Compound & Space group & Case & Theory & Remark & Result \\
\hline
ordered Hf$_{0.5}$Zr$_{0.5}$O$_{2}$ & P$\bar{1}$ & F on the O site, ordered alloy, host site 2i (neighbors: 1 × Hf, 2 × Zr, 1 × O, ⟨d⟩ = 2.20 Å), μ$_{i}$ = μ$_{i}$(pure element) & r2SCAN with HSE06 band edges & not checked against measurements & formation energy (E$_{F}$ = E$_{g}$/2) -1.03 eV; preferred defect charge q with the electron chemical potential at mid-gap 1 e \\
Ga_Hf near the a-HfO$_{2}$/a-InGaZn$_{4}$O$_{7}$ interface & - & 6.1 Å into the amorphous HfO2 from interface 1, at a site bonded to 7 O, Fermi level at the VBM of amorphous InGaZn4O7, against α-Ga and hcp Hf & HISS & one site in one model; includes a wider rearrangement of the stack; a hybrid's energy for a metal is a doubtful reference; not checked against measurements & formation energy of the +1 charge state 4.90 eV \\
one Ti atom on free-standing graphene with a Stone-Wales defect & - & as adsorbed, periodic sheet model with 72 atoms & r2SCAN+rVV10 & - & WF, atom side 3.62 eV \\
gaseous TiCl(NMe2)⁻ & - & doublet, anion of: chloro(dimethylamido)titanium & PBE0-D3(BJ)//ωB97X-D3(BJ) & a ground state's spin is unsure & ΔE$_{elec}$ (quartet − doublet) -0.01 eV \\
aqueous reaction with reactants CH$_{3}$C(O)OOH and SiF(GeH$_{3}$)$_{3}$ and products CH$_{3}$COOH and SiF(GeH$_{3}$)$_{2}$(OGeH$_{3}$) & - & 1 M undissociated species in pure water, implicit solvent only & DLPNO-CCSD(T)/CBS//B3LYP-D4 plus ωB97M-V/SMD solvation & checked against only a few measurements & Δ$_{r}$G(25 °C) -455.2 kJ/mol \\
amorphous In-Ga-Zn oxide (In:Ga:Zn = 2:3:1) & - & Zn atom (bonded to 4 O at 1.96 to 1.99 Å), defect-free, quenched sample 2 & r2SCAN with semicore states & such values missed their lab check; a learned potential made the glass & ⁶⁷Zn C_Q -20.3 MHz \\
oxygen vacancy in amorphous In–Zn–O (In:Zn = 1:3) & - & model 1 (153 atoms/cell) & HSE06 (relaxed in HSE06) & a learned potential made the glass; not checked against measurements; the RPA puts such levels lower in energy & trap depth below E$_{C}$ of the (+2/0) level, with the energetically preferred site taken for each charge -0.19 eV \\
MgPd$_{5}$P & P4/mmm & Fuchs–Sondheimer p = 0, no grain-boundary scattering, averaged over orientations & PBEsol + a Boltzmann size-effect model & not checked against measurements; its bulk resistivity comes from a calculation that missed its lab check & 295 K resistivity of a square nanowire, 5 nm × 5 nm cross-section 52.1 uOhm cm; 295 K resistivity of a square nanowire, 10 nm × 10 nm cross-section 32.2 uOhm cm; 295 K resistivity of a square nanowire, 20 nm × 20 nm cross-section 21.9 uOhm cm; 295 K resistivity of a square nanowire, 50 nm × 50 nm cross-section 15.8 uOhm cm \\
amorphous indium gallium zinc oxide with an atomic ratio of In:Ga:Zn = 2:1:1 & - & O atom (neighbours Ga at 1.87 Å (which has 5 O), Ga at 1.89 Å (4 O), In at 2.12 Å (5 O)), sample 2, generated by quenching, no defect introduced & HSE06 ΔSCF on r2SCAN geometries & not checked against measurements; a learned potential made the glass & core-electron binding energy shift ΔCEBE of O 1s from the O mean in the defect-free film 0.27 eV \\
gaseous IrCp(CO)2 & - & name: dicarbonyl(cyclopentadienyl)iridium & binary-encounter-Bethe (BEB) theory on Hartree-Fock orbitals with an ωB97M-V threshold & not checked against measurements; Hartree-Fock's electronic state may differ from DFT's & total cross section for ionization by electron impact at 50 eV 18.9 Å²; total cross section for ionization by electron impact at 70 eV 20.5 Å²; total cross section for ionization by electron impact at 100 eV 20.4 Å²; total cross section for ionization by electron impact at 200 eV 16.7 Å²; total cross section for ionization by electron impact at 500 eV 10.1 Å²; total cross section for ionization by electron impact at 1000 eV 6.21 Å² \\
clean Ru(0001) surface & - & N atom (bonded to 2 C and Si, and to Ru of the surface; one of 3 alike) of intact adsorbed SiH(NMe2)3, adsorption density 0.99 nm⁻² & PBEsol ΔSCF on r2SCAN+rVV10 geometries & its lab check passed, but had no case like this; at best metastable, as a reacted form is lower & BE(N 1s) relative to the Fermi edge with single-line experimental calibration 399.77 eV \\
gas-phase dissociative ionization e⁻ + ZnEt(NHMe) → Zn(NHMe) + C2H5⁺ + 2 e⁻ & - & - & CCSD(T)//ωB97X-D3(BJ) & not checked against measurements & thermochemical threshold at 0 K 11.22 eV \\
CH$_{3}$CN on N/Ti-terminated TiN(100) & - & - & optB88-vdW//rev-vdW-DF2 & the same calculation in rev-vdW-DF2 missed its lab check on binding energies & Gibbs free energy change on adsorption (harmonic) at 200 °C and 10 Pa 0.38 eV; Gibbs free energy change on adsorption (harmonic) at 300 °C and 10 Pa 0.59 eV; Gibbs free energy change on adsorption (harmonic) at 400 °C and 10 Pa 0.81 eV \\
SiC & P6$_{3}$mc & polytype 4H, shear plane (11$\bar{2}$0), shear direction [0001], other σ$_{ij}$ = 0 & PBEsol & - & τ$_{true}$(γ = 1.4%) 2.20 GPa; τ$_{true}$(γ = 3.5%) 5.48 GPa; τ$_{true}$(γ = 7%) 10.9 GPa; τ$_{true}$(γ = 10.5%) 16.1 GPa; τ$_{true}$(γ = 14%) 21.0 GPa; τ$_{true}$(γ = 17.5%) 25.6 GPa \\
gaseous Ag(OH) & - & name: hydroxosilver & binary-encounter-Bethe (BEB) theory on Hartree-Fock orbitals with an ωB97M-V threshold & not checked against measurements; Hartree-Fock's electronic state may differ from DFT's & Maxwellian electron-impact ionization rate coefficient at T$_{e}$ = 2 eV 2.3e-16 m³/s; Maxwellian electron-impact ionization rate coefficient at T$_{e}$ = 3 eV 1.7e-15 m³/s; Maxwellian electron-impact ionization rate coefficient at T$_{e}$ = 5 eV 1e-14 m³/s; Maxwellian electron-impact ionization rate coefficient at T$_{e}$ = 10 eV 5e-14 m³/s \\
HfO$_{2}$ & Pca2$_{1}$ & C on the O site, minimum-energy configuration at every charge state & HSE06 & the supercell may bias an open shell's anisotropy; a charge isn't stable at this strain; not checked against measurements & ε(+1/-1) − E$_{VBM}$ at ΔV/V = +1.5% (hydrostatic) 3.069 eV; defect level E(+1/-1) − E$_{v}$, (001) biaxial strain of +2% 3.199 eV \\
gaseous PtOBr⁺ & - & triplet, cation of: bromooxoplatinum & ωB97X-D3(BJ) & - & Hirshfeld charge of the platinum atom 0.82 e; Hirshfeld charge of the oxygen atom 0.01 e; Hirshfeld charge of the bromine atom 0.17 e; Hirshfeld spin population ρ$_{spin}$(Pt) 0.89; Hirshfeld spin population ρ$_{spin}$(O) 1.03; Hirshfeld spin population ρ$_{spin}$(Br) 0.08 \\
Co & Fm$\bar{3}$m & freestanding 1.21-nm-thick (100)-oriented thin film, [001] transport, 7 ML slab, 300 K & RPBE on rescaled PBEsol geometries & not checked against measurements & ballistic conductance normalised to width 21.4 G₀/nm; Sharvin conductance per unit area 1.34 ×10¹⁵ S/m²; per-area ballistic conductance ratio (G/A)/(G/A)_bulk 0.813; σ/σ$_{bulk}$ (same constant τ) 0.868; relative contribution of the majority spin channel to the total ballistic conductance 38 % \\
bare α-Al2O3(0001) & - & C atom (bonded to 3 H and N; one of 4 alike) of intact adsorbed SiMe2(NMe2)2, coverage 0.73 per nm² & r2SCAN ΔSCF on r2SCAN+rVV10 geometries & its lab check passed, but had no case like this; at best metastable, as a reacted form is lower & binding energy E$_{b}$ of the carbon 1s level with respect to the vacuum level of the surface without adsorbates (calibrated to one measured line) 291.40 eV \\
gaseous Rh(hfac)(CO) & - & name: carbonyl(hexafluoroacetylacetonato)rhodium & r2SCAN-D4//ωB97X-D3(BJ) & not checked against measurements & first vertical ionization energy 8.46 eV; adiabatic IP 8.39 eV; vertical electron affinity (VEA) 2.17 eV; EA (adiabatic) 2.46 eV; vertical photodetachment energy of the anion 2.98 eV \\
Nb at the Σ13 (431)[-111] symmetric tilt grain boundary in bcc Mo & - & one solute atom per 1.01 nm² & r2SCAN & this method missed its lab check & E$_{seg}$ at the most favorable segregation site, relative to a substitutional site in bulk Mo (negative if bound) -0.30 eV \\
wurtzite AlN in which Si replaces 4.17% of the cations and C replaces 4.17% of the anions & - & 0 GPa, Al$_{46}$Si$_{2}$C$_{2}$N$_{46}$ quasirandom supercell, single configuration & r2SCAN & not checked against measurements & lattice constant a 3.107 Å; unit-cell parameter c 4.980 Å \\
O-deficient site (V_O) with added F close to the a-HfO$_{2}$/a-In$_{2}$O$_{3}$ interface & - & 5.4 Å from interface 1 on the amorphous HfO$_{2}$ side & HSE06 & one site in one model; a nearby site is lower; a lower state of another sort isn't counted; a lower structure may be missing; not checked against measurements & passivation reaction energy referenced to F$_{2}$ molecules, with the Fermi level at mid-gap of amorphous In$_{2}$O$_{3}$ (negative = exothermic) -3.72 eV; ΔE$_{pass}$ for HF → passivated defect + 1/2 H$_{2}$, E$_{F}$ at midgap of a-In$_{2}$O$_{3}$ (negative = exothermic) -0.82 eV \\
isolated neutral H–Ba atom pair & - & lowest of the calculated electronic states & scalar-relativistic r2SCAN & - & HOMO energy at 1.2 Å -2.76 eV; HOMO energy at 1.3 Å -2.73 eV; HOMO energy at 1.4 Å -2.71 eV; HOMO energy at 1.5 Å -2.71 eV; HOMO energy at 1.6 Å -2.73 eV; HOMO energy at 1.8 Å -2.79 eV \\
model SiOCH: methylated a-SiO$_{2}$, 2.8 Si-CH$_{3}$ nm⁻², 1.4 OH nm⁻² & - & inhibitor layer of pivalic acid (bound by tBuCOOH + OH* → C5H9O2* + H2O), A = 1.45 nm² per cell & HSE06-D3(BJ)//r2SCAN+rVV10 & r2SCAN+rVV10 missed its lab check on layers' densities and losses; another form might fill its gaps; one patch of a glass that a learned potential made; the slab may have a lower form; this layer may not form & ΔE$_{rxn}$ per added molecule, 0 → 0.7 nm⁻² -0.17 eV; ΔE$_{rxn}$ per added molecule, 0.7 → 1.4 nm⁻² 0.50 eV \\
amorphous Ga-Zn oxide (Ga:Zn = 1:5) & - & Zn atom (bonded to 4 O at 1.88 to 2.17 Å), defect-free, quenched sample 1 & r2SCAN & such values missed their lab check; a learned potential made the glass & ⁶⁷Zn C_Q 27.2 MHz; EFG tensor asymmetry 0.81 \\
an isolated pair of neutral O and Ag atoms & - & lowest electronic state found, relative to the separate atoms & scalar-relativistic MP2 & not checked against measurements & interatomic potential at 1.8 Å -1.566 eV \\
hydrogenated amorphous silicon, with 10% H (modelled as H12Si108) & - & one CH4 molecule, at one cell's bottleneck, in a ring of 9 Si atoms, centred 1.64 Å from the nearest atom of the undisturbed glass, closest contact H to H 1.96 Å, at the transition state & r2SCAN+rVV10 & a learned potential made the glass; bonds of the glass change; a lower path may be missing & harmonic wavenumber ν̃ of the 7th highest guest mode in a rigid glass matrix 1310 cm^-1; harmonic wavenumber ν̃ of the 8th highest guest mode in a rigid glass matrix 1280 cm^-1; harmonic wavenumber ν̃ of the 9th highest guest mode in a rigid glass matrix 1250 cm^-1; harmonic wavenumber ν̃ of the 10th highest guest mode in a rigid glass matrix 550 cm^-1; harmonic wavenumber ν̃ of the 11th highest guest mode in a rigid glass matrix 400 cm^-1; harmonic wavenumber ν̃ of the 12th highest guest mode in a rigid glass matrix 370 cm^-1 \\
an adatom of Ni on free-standing monolayer 2H-MoS2 & - & - & r2SCAN+rVV10 & not checked against measurements & defect formation energy in the neutral charge state, with the Ni chemical potential set by fcc Ni 1.57 eV \\
dissociation of Ta(NH$_{2}$)I$_{2}$* into Ta(NH$_{2}$)I* and I* on N-terminated ε-TaN(10$\bar{1}$1) & - & - & rev-vdW-DF2 & - & tantalum-iodine distance in the activated complex (bond being broken) 3.31 Å; magnitude of the imaginary frequency at the transition state in the rigid-slab approximation 35 cm^-1; net adsorbate charge at the transition state from Bader analysis 0.14 e; ZPVE correction to the forward barrier height 0.00 eV \\
Y–O bond-breaking reaction between OH⁻ and Y(OH)$_{2}$(H$_{2}$O)-OSi(OH)$_{3}$ (yttrium silicate in the cluster approximation) under aqueous conditions & - & reactants plus 3 explicit H2O, etchant conc. 1 M, hydrolysis route & r2SCAN-D4/SMD//B3LYP-D4 & this method missed its lab check; the change with temperature is unreliable; the metal has fewer neighbors than in many solids, so may react far more easily than its film; the metal may hold too few waters; ωB97M-V's barriers on metals are below measured ones; forms with a further bridge, which can be much lower, were left out & decadic logarithm of the Eyring–Polanyi rate per bond in s⁻¹ at 80 °C with etchant at 1 mol dm⁻³ 8.6 \\
gaseous AlH2(iPr-amd) & - & iPr-amd: N,N'-diisopropylacetamidinate & PBE0-D3(BJ) & - & shortest center-to-ligand Al-N bond length 1.929 Å; maximum aluminum-nitrogen bond distance, central atom to ligand 1.932 Å; Al-H coordination bond length, from central Al to ligand H 1.594 Å; IAO charge on the central Al 0.79 e; Bader charge on the central Al 2.34 e \\